Compound	Case	Theory	Remark	Binding energy to a neighboring Ir vacancy (positive = attractive) [eV]
In at an Ir site in a-Ir45Ta55	unweighted average over sites	RPBE on r2SCAN geometries	not checked against measurements; a learned potential made the glass; only 2 sites gave a value; sites were chosen for an easy hop of the host's atom	-0.01